DFT results

According to PBEsol, B2 TiRu (Pm-3m) has a near-Fermi-level density of states (DOS, window half-width ≈ 0.2 eV) of 0.263 states/eV per atom and an average vF of 6.845 10⁵ m/s.

At the PBEsol level, a (110)-oriented film of IrMnTi4 (ca. 8 Å thick, outermost iridium exchanged for copper) shows a near-Fermi-level density of states (DOS, window half-width ≈ 0.2 eV) of 0.983 states/eV per atom.